Simulation summary

At the PBE level, WPtNi(0 1 0) [Imm2, #44] (7.5 Å film) shows a density of states N(E) averaged over approximately E_F ± 0.2 eV of 1.091 states/eV per atom.

At the PBE level, IrPt2(0 0 1) [Immm, #71] (8.3 Å film) shows a density of states N(E) averaged over approximately E_F ± 0.2 eV of 2.016 states/eV per atom.